First-principles data

Co1 Ni2 Pt2 Ru3 (space group Pmmm) by DFT-PBEsol → density of states within about 0.2 eV of the Fermi energy 1.447 states/eV per atom, electron spin polarization in an energy window around E$_F$ -9.45 %, largest on-site spin moment 1.313 μ_B